At the rev-vdW-DF2 level, atomic I coadsorbed with 2.0 preadsorbed CH2CHCHCH2 per nm² on Ru(0001) (1.02 nm² cell) shows a shortest I–Ru bond length between adsorbate and surface of 2.75 Å.